Simulation summary

We ran HSE06 hybrid DFT on the (101) surface of ZrTa2Al4 (I4/mmm) (4.2 Å film) (remark: doubtful: it includes the strain energy of another functional's geometry) and found that its surface energy is 2.02 J/m².
We ran BEEF-vdW on Ag substituting for Au in Sr2CoAuN (P4/mmm) (1 in 6) (remark: doubtful: it includes the strain energy of another functional's geometry) and found that its substitution energy is 0.98 eV.
When Ta4Al2CN (P-3m1) is calculated with HISS+SOC, the density of states within about 0.4 eV of the Fermi level is 0.244 states/eV per atom.
When a (100)-oriented surface of InTe4Y5 (I4/m, no. 87) (9.6 Å thick) is calculated with HSE06 hybrid DFT (remark: doubtful: it includes the strain energy of another functional's geometry), the surface energy is 0.77 J/m².
We ran r²SCAN+SOC on a (100)-oriented surface of Ge2WZr2 (P4/mbm, no. 127) (6.8 Å thick) and found that its density of states within about 0.2 eV of the Fermi level is 0.834 states/eV per atom.
When a substitutional Ru impurity at the Al site (site 1 of 4) in kyanite (Al2O5Si) (P-1, no. 2) (site fraction 1/8) is calculated with vdW-DF2 (remark: doubtful: it includes the strain energy of another functional's geometry), the substitution energy is 6.94 eV.
We ran r2SCAN meta-GGA on Ga19N9P12Pb2 (Cm, no. 8) (pair arrangement: intermediate) and found that its lattice constant a is 6.205 Å, its lattice constant b is 10.85 Å, its lattice constant c is 21.16 Å and its shortest distance between the two Pb atoms is 3.409 Å.
We ran HSE06 hybrid DFT on a (110)-oriented surface of GaIr2Ni5 (Fmmm, no. 69) (10.4 Å thick) and found that its density of states within about 0.2 eV of the Fermi level is 0.725 states/eV per atom.